Calculated properties

Within PBEsol, SrAg5 (P6/mmm, #191) ((11-20) biaxial strain, ε = +1.5%) is found to have a lowest Γ-point phonon frequency excluding acoustic modes (imaginary reported as negative) of 46.36 cm^-1.
Ba2LaTaO6 (C2/m, #12) (-3% (001) biaxial strain, out-of-plane dimension fixed) was studied in PBEsol, where its lowest Γ-point phonon frequency excluding acoustic modes (imaginary reported as negative) equals 88.79 cm^-1, its relative permittivity εr (electronic contribution, averaged over directions) equals 4.807 and its long-wavelength refractive index n∞ averaged over polarisation directions equals 2.192.
SrCuO2 (P4/mmm, #123) (using the CaCuO2 cell parameters) was studied in PBEsol, where its lowest Γ-point phonon frequency excluding acoustic modes (imaginary reported as negative) equals 154.7 cm^-1.
Within r²SCAN+D3(BJ), SrO2 (Cmcm, #63) (+1.5% axial strain in the [001] direction) is found to have a lowest Γ-point phonon frequency excluding acoustic modes (imaginary reported as negative) of 83.15 cm^-1, a relative permittivity εr (electronic contribution, averaged over directions) of 2.682 and a long-wavelength refractive index n∞ averaged over polarisation directions of 1.638.
Cd4SnSe5 (I4/mmm) (on the lattice of Cd4SnS5) was studied in PET-OMat-S (machine-learned potential), where its lowest Γ-point phonon frequency excluding acoustic modes (imaginary reported as negative) equals 28.99 cm^-1.
NiCu2Sn2 (P-6m2, #187) (sheared by +1.2% between the [1-100] and [0001] axes) was studied in r2SCAN, where its lowest Γ-point phonon frequency excluding acoustic modes (imaginary reported as negative) equals 86.71 cm^-1.
Within PBEsol, KIrTe2 (P-3m1, #164) is found to have a lowest Γ-point phonon frequency excluding acoustic modes (imaginary reported as negative) of 89.86 cm^-1.
Within MACE-MPA-0 (machine-learned potential), MoAs2 (P-6m2, #187) (remark: doubtful: it relaxed to a cell whose proportions differ from the given one's by over 8%) is found to have a lowest Γ-point phonon frequency excluding acoustic modes (imaginary reported as negative) of 140.6 cm^-1.
Ba2CdGa2O6 (C2/m, #12) was studied in r²SCAN+D3(BJ)-ATM, where its lowest Γ-point phonon frequency excluding acoustic modes (imaginary reported as negative) equals -46.30 cm^-1, its relative permittivity εr (electronic contribution, averaged over directions) equals 3.939 and its long-wavelength refractive index n∞ averaged over polarisation directions equals 1.985.
Hf3S5Te (P3m1) was studied in rVV10, where its lowest Γ-point phonon frequency excluding acoustic modes (imaginary reported as negative) equals 18.17 cm^-1.
Within MACE-MPA-0 (machine-learned potential), BGaAlP3 (P3m1) is found to have a lowest Γ-point phonon frequency excluding acoustic modes (imaginary reported as negative) of 86.95 cm^-1.
2H-GaAs ((11-20) biaxial strain, ε = -1.5%) was studied in PET-OMAD-S+D3(BJ) (machine-learned potential), where its lowest Γ-point phonon frequency excluding acoustic modes (imaginary reported as negative) equals 43.43 cm^-1.